{"formula": "Ta10MoW", "sg": "C2/m", "xc": "optB88-vdW", "remark": "doubtful: it includes the strain energy of another functional's geometry", "alloy formation enthalpy from the P2/m parent compounds Ta₅Mo and Ta₅W [meV atom⁻¹]": 0.275}